Simulation summary

[HSE] GaN, complex formed by Mn on the Ga site and a N vacancy, charge -1, spin 2, about C1 symmetry, nucleus: Ga with 4 N at 1.92 to 1.96 Å, 5.36 Å from the atom with the most spin (remark: may be spin-contaminated): nuclear quadrupole coupling constant (NQCC) of gallium-69 = -5.88 MHz, EFG asymmetry parameter η = 0.59, Voronoi atomic spin population ρ = -0.007 electrons, spin-up minus spin-down s occupation in the atom's PAW sphere = -0.003 electrons, p-orbital spin population in the atom's PAW sphere = -0.003 electrons, Nd↑ − Nd↓ in the atom's PAW sphere = -0.001 electrons